Calculated properties

Q: What does r2SCAN+U with independent particles and r2SCAN+U's gap, where absorption reaches 1 per μm give for K2V3O8 [P4bm] (gap: own, wavelength: 589, thickness: 100)?
A: The photon energy at which the absorption coefficient reaches 1 μm⁻¹ is 1.78 eV.

Task: estimate the r2SCAN result for Hf$_{5}$VSi$_{4}$ [P4/m].
Answer: maximum local magnetic moment 1.45 μ_B, spontaneous magnetization 0.00 T, abs((N_↑ − N_↓)/(N_↑ + N_↓)) at E$_{F}$ 0.00 % and energetic preference for ferromagnetism over the lowest-lying alternative ordering -76 meV per magnetic atom

Task: estimate the r2SCAN result for CuSiAsS [R3m] (carriers: holes, per-atom: 0.1).
Answer: r2SCAN T$_{c}$ for p-type doping of 0.1 holes per atom 0.0 K, superconducting critical temperature T$_{c}$ at a hole doping of 0.1 per atom (anisotropic theory, r2SCAN) 0.0 K, electron-phonon coupling strength calculated with r2SCAN at a hole concentration of 0.1 per atom 0.15 and r2SCAN logarithmically averaged phonon energy ħω_log at a doping of 0.1 holes per atom 16.2 meV

Q: What does r2SCAN give for YAlO$_{3}$ [Pnma]?
A: The κ$_{L}$ along the highest-κ direction at room temperature (r2SCAN, BTE) is 12.29 W/m·K.

Task: estimate the r2SCAN result for the (015) surface plane of Ni$_{2}$Ru [Immm].
Answer: work function Φ 4.8 eV

Task: estimate the r2SCAN result for Rb2TeO3 [P-3].
Answer: formation energy -1.6 eV per atom

Task: estimate the Ziman's formula (on r2SCAN's electron-phonon coupling, with PBEsol's spin-orbit correction) result for Y$_{4}$NiAu$_{3}$ [Pmm2].
Answer: (1/ρ)(dρ/dT) of the phonon-limited resistivity at room temperature in r2SCAN with any SOC correction 0.348 % per K

Q: What does r2SCAN give for Ti$_{2}$WPd [Fm$\bar{3}$m]?
A: The compression modulus is 191 GPa.

Task: estimate the r2SCAN result for Y3SiN [Cmcm].
Answer: maximum local magnetic moment 0.12 μ_B, spontaneous magnetization 0.00 T and abs((N_↑ − N_↓)/(N_↑ + N_↓)) at E$_{F}$ 0.00 %

Q: What does r2SCAN, from the elastic constants give for Zn$_{2}$InPN$_{4}$ [Pmn2$_{1}$]?
A: The polycrystalline longitudinal sound velocity is 7.06 km/s, the polycrystalline shear wave velocity v$_{s}$ is 3.85 km/s and the elastic Debye temperature is 564 K.

Task: estimate the r2SCAN result for the (101) surface of Sc4TaN5 [C2/m].
Answer: work function Φ 2.1 eV

Task: estimate the r2SCAN result for BeHgGe$_{2}$P$_{4}$ [I$\bar{4}$].
Answer: formation energy -0.1 eV per atom